First-principles data

r2SCAN+rVV10 gives a C atom (bonded to 3 F and C; one of 2 alike) of intact adsorbed hexafluoroacetylacetone (enol) on clean (10-10) surface of GaN (1.01 nm⁻² coverage) (remark: at best metastable, as a reacted form is lower) a shortest bond length C-F of 1.33 Å, a longest bond length C-F of 1.35 Å, a bond length C-C of 1.55 Å and a height above the adsorbate-free surface's top heavy atom of 3.2 Å.

r2SCAN+rVV10 gives a C atom (bonded to 3 F and C; one of 2 alike) of intact adsorbed hexafluoroacetylacetone (enol) on a-HfO2 (6.7 F/nm²) (0.84 nm⁻² coverage) (remark: one small patch, and a learned potential made the glass; the surface is metastable, as it has a lower form; a bond of the surface opens) a shortest bond length C-F of 1.33 Å, a longest bond length C-F of 1.36 Å, a bond length C-C of 1.55 Å and a height above the adsorbate-free surface's top heavy atom of -0.9 Å.